First-principles data

Crystal	System	Method	Harmonic wavenumber of the guest with the sheet held still (highest mode) [cm-1]	Harmonic wavenumber of the guest with the sheet held still (2nd highest mode) [cm-1]	Harmonic wavenumber of the guest with the sheet held still (3rd highest mode) [cm-1]
one H atom on free-standing graphene with a divacancy	where it lands	r²SCAN+rVV10	2845	1122	990